Computed values

compound; symmetry; functional; mean bond length at the P site for 6-fold coordination [Å]
ordered Ta0.5Nb0.5AsP; P1; r2SCAN meta-GGA; 2.662
Ir2AsPO8; Imm2; r2SCAN meta-GGA; 1.770